DFT results

crystal, space group, system, functional, calculated Eg [eV]
CsCl-type NpAs, Pm-3m, -, r2SCAN, 0.0
C₅H₇Br₂N₅, Pnma, -, HSE06+D3, 3.6
HfZrTi₂Pd₄Cu₄In₄, I-42m, -, TASK, 0.0
Ag₂SiS₃, P2₁/c, under uniaxial strain of +1% in the [010] direction, GW (G₀W₀@r²SCAN), 2.5
Hf₂V₃N₅, P-6m2, -, PBEsol+DMFT, 0.0
Y₂RuZnC, P4/mmm, -, HSE06, 0.0
In₂Al₃As₄Sb, I-4m2, -, B1WC, 1.4
BiCrCl6, C2, spins parallel, HSE06, 3.2